First-principles data

Task: estimate the WC result for Co2PtGa3 (P4/mmm) (on the lattice of Ru2PtGa3).
Answer: average DOS within approximately ±0.2 eV of the Fermi level 0.493 states/eV per atom, spin polarisation in the vicinity of the Fermi level 20.29 % and largest single-site spin moment (m_max) 0.675 μB